Computed values

Task: estimate the MACE-MPA-0+D3(BJ) (machine-learned potential) result for β-GaAlO3 [C2/m] (+2.4% biaxial strain in the (010) plane).
Answer: average volume per atom 10.6 Å³/atom

Q: What does DFT-PBEsol give for orthorhombic Ag2CuSn intermetallic [Pmn2_1, no. 31] (+1.6% biaxial strain in the (100) plane)?
A: The average volume per atom is 17.0 Å³/atom.